Compound & Space group & Case & Method & Remark & Surface energy [J/m²] \\
\hline
Cu2 In2 Sb1 & C2/m & (100) slab, 8.6 Å film & PBEsol & - & 0.6 \\
Pd2AsTe & P-6m2 & (11-20) surface, 6.0 Å film & r2SCAN+SOC & - & 0.6 \\
SrPtIn & P213 & (001) surface, 3.5 Å film & LDA & doubtful: it includes the strain energy of another functional's geometry & 0.9 \\
Cu1 Fe1 Zr3 & C2/m & (100) slab, 7.8 Å film & HSE06 & doubtful: it includes the strain energy of another functional's geometry & 1.8 \\
Co1 Mn8 & I4/mmm & (101) slab, 6.2 Å film & PBEsol & doubtful & 3.5 \\
Nb1 Si4 Ti1 & F222 & (110) slab, 8.3 Å film & PBEsol & - & 2.7 \\
Ir1 Ta4 & I4/m & (100) slab, 10.7 Å film & PBEsol & - & 3.0 \\
Sn1 Zr2 & Pnma & (001) slab, 18.2 Å film & PET-MAD-S 1.6 (machine-learned potential) & - & 1.8 \\
Au2 Pd8 Te1 & C2/m & (110) slab, 11.6 Å film & OFR2 & doubtful: it includes the strain energy of another functional's geometry & 1.5 \\
Br2 Ca1 Hg1 & R$\bar{3}$m & (11$\bar{2}$0) slab, 10.4 Å film & HSE06 & - & 0.2 \\
Fe8 Sn1 & I4/mmm & (101) slab, 12.9 Å film & PET-OMat-S (machine-learned potential) & - & 2.0 \\
Au2 Pd1 Zn3 Zr3 & P$\bar{6}$2m & (10$\bar{1}$0) slab, 19.3 Å film & optB88-vdW & doubtful: it includes the strain energy of another functional's geometry & 1.9 \\